| crystal | space group | system | method | surface energy [J/m2] |
|---|---|---|---|---|
| CaLa$_{2}$Fe$_{3}$Ru$_{3}$Si$_{6}$ | I$\bar{4}$m2, tetragonal | (001) facet | r2SCAN | 1.32 |
| RuTaO$_{5}$ | Pbam, orthorhombic | (010) facet | r2SCAN | 0.75 |